First-principles data

## trigonal La3Y2GaO9 in P3m1, no. 156
PBEsol results
theoretical smallest direct gap: 1.443 eV

## tetragonal YFe2Al2 in I4/mmm, no. 139
PBEsol+SOC results
density of states within about 0.2 eV of the Fermi level: 1.151 states/eV per atom
largest spin moment on one atom: 1.358 μB
largest orbital moment on one atom, in size: 0.094 μB

## orthorhombic Sc5Sb in Cmmm, no. 65, under 1 GPa
PBEsol results
theoretical band gap: 0.00 eV

## rhombohedral CsIrS2 in R3m, no. 160
MACE-MPA-0 (machine-learned potential) results
elastic constant C44: 28.21 GPa
Poisson's ratio (Hill average): 0.267
longitudinal speed of sound in a polycrystal: 4.135 km/s
transverse speed of sound in a polycrystal: 2.332 km/s
elastic Debye temperature: 270.2 K

## monoclinic Y2Pt6Al in C2/m, no. 12
PET-OMat-S (machine-learned potential) results
lowest optical phonon at the zone centre (negative if imaginary): 52.27 cm⁻¹

## monoclinic HfV2SnS8 in P2/m, no. 10
optB86b-vdW results
density of states within about 0.4 eV of the Fermi level: 0.549 states/eV per atom
spin polarisation near the Fermi level: 66.10 %
largest spin moment on one atom: 1.105 μB

## hexagonal Sn2GeN in P63/mmc, no. 194
r²SCAN results
density: 7.169 g/cm³
mean distance to the nearest neighbour: 2.599 Å
lattice constant a: 3.276 Å
lattice constant c: 16.16 Å
mean distance from the Sn site to its 3 nearest neighbours: 2.406 Å

## U3Si in I4/mcm
rMS-RPBEl results
density of states within about 0.2 eV of the Fermi level: 2.140 states/eV per atom

## hexagonal Ti5Pb3 in P63/mcm, no. 193, +1.2% strain applied along the [0001] axis
vdW-DF results
theoretical band gap: 0.00 eV

## trigonal Cd6OTe5 in P3m1, no. 156
r²SCAN results
electron effective mass: 0.09 m_e

## tetragonal Gd2InO2 in I4/mmm, no. 139
HSE06 results
largest spin moment on one atom: 6.881 μB

## tetragonal FePd8 in I4/mmm, no. 139, keeping the FeAu8 lattice
PBEsol results
density of states within about 0.2 eV of the Fermi level: 1.152 states/eV per atom
spin polarisation near the Fermi level: -32.23 %
largest spin moment on one atom: 3.408 μB

## cubic CsNbN2 in Fd-3m, no. 227
TASK results
onset of strong absorption (10 per μm): 2.682 eV
reflectance at 589 nm: 21.22 %
refractive index at 589 nm: 2.708
extinction coefficient at 589 nm: 0.001
refractive index at 193 nm: 2.100
extinction coefficient at 193 nm: 0.697

## tetragonal ScVIr6 in P4/mmm, no. 123
HSE06 results
theoretical band gap: 0.00 eV

## monoclinic C2H8FN4O4P in Cc, no. 9, -2.4% [001] uniaxial strain, lateral dimensions fixed
HSE06+D3 results
remark: doubtful
hole mass (harmonic mean over directions): 8.635 m_e

## rhombohedral BaScIn2O6 in R-3, no. 148
OFR2 results
density of states within about 0.2 eV of the Fermi level: 1.033 states/eV per atom

## monoclinic Lu2Pd5PtSi in Cm, no. 8
PBEsol results
volume: 16.7 Å³/atom

## monoclinic CsSbH in C2/m, no. 12
PBEsol results
formation energy: -0.24 eV/atom

## rhombohedral Cu2CrCl6 in R3, no. 146
rev-vdW-DF2 results
volume: 21.0 Å³/atom

## rhombohedral CdSn3Se2Te2 in R3m, no. 160
SevenNet-0 (machine-learned potential) results
remark: without LO-TO splitting
highest zone-center phonon: 150 cm-1

## tetragonal CaIn2Te4 in I422, no. 97
HSEsol results
theoretical band gap: 1.36 eV

## rhombohedral Cs5CuAs2 in R-3m, no. 166
LDA results
theoretical band gap: 0.48 eV

## tetragonal Mn2FeNi2CoAl2 in P-4m2, no. 115
r²SCAN results
formation energy: -0.39 eV/atom

## monoclinic C10H8I2N2Pd in C2/c, no. 15
TASK results
remark: doubtful
electron effective mass: 2.64 m_e